compound; case; theory; remark; rate of change of the formation energy with equibiaxial tensile strain in (001), charge +1, Fermi level at the top of the valence band [meV/%]; dE_f/dε (uniaxial stress ∥ [100], tensile ε > 0, q = +1, E_F = E_VBM) [meV/%]
m-hafnium oxide; Re_Hf center, lowest-energy configuration for each charge state; r²SCAN; "the supercell may bias an open shell's anisotropy; not checked against measurements"; 92; 55